Computed values

Mg6MnGa2 intermetallic (P-62m), (10-10)-oriented surface, slab thickness = 6.9 Å by vdW-DF-cx (remark: not the ground state) → DOS within ~0.2 eV of EF 0.714 states/eV per atom, near-EF spin polarization -37.47 %, largest on-site spin moment 3.579 μB
LaCoB2 (lanthanum cobalt boride) (Cc) by MACE-MPA-0 (machine-learned potential) → Debye temperature (elastic) 392.4 K
Li2WO4-IV (C2/c), (001) surface, 12.5 Å film by r2SCAN+D3(BJ) → surface energy 0.72 J m-2
RbMg4Sb3 (rubidium magnesium antimonide) (R-3m), Rb_i^×, supercell size: 32 atoms by LDA (remark: doubtful) → net spin magnetisation per cell 0.316 μB, largest on-site spin moment 0.012 μB
SrBa3LiB3N6 (R-3m) by PET-OMAD-S (machine-learned potential) (remark: doubtful: the cell and its end members may not have kept one structure) → energy of mixing ΔE_mix (reference states: LiSr4B3N6 and LiBa4B3N6, both in space group Im-3m) -0.362 meV per atom
In2Ga3Al3Sb8 (indium gallium aluminum antimonide) (P1), Vac_In^× (site 1 of 2), 32-atom simulation cell, with respect to the elemental phases by HSE06 (remark: doubtful: it includes the strain energy of another functional's geometry) → E_f 3.06 eV
CdLi2SiTeSe3 (Cm) by PBEsol → aggregate compressional wave velocity VP 3.516 km/s, transverse sound velocity vt of the polycrystalline aggregate 1.774 km/s, Debye temperature (elastic) 203.1 K
Co3Al intermetallic (P-6m2), (11-20)-oriented surface, slab thickness = 3.8 Å by PBEsol+SOC → DOS within ~0.2 eV of EF 1.404 states/eV per atom, largest on-site spin moment 1.882 μB, highest atom-resolved orbital moment mL in absolute value 0.100 μB